Computed values

Compound & Functional & Nearest-neighbour distance to N at the preferred adsorption site [Å] & Δz from the clean surface's topmost atom, at the most stable binding site [Å] & Bader partial charge at the energetically preferred site [e] & Magnitude of the Hirshfeld atomic spin population N↑ − N↓ of the adatom at the minimum-energy site [μ_B] \\
\hline
isolated Ni adatom on an h-BN monolayer & r²SCAN+rVV10 & 1.86 & 1.87 & 0.15 & 0.08 \\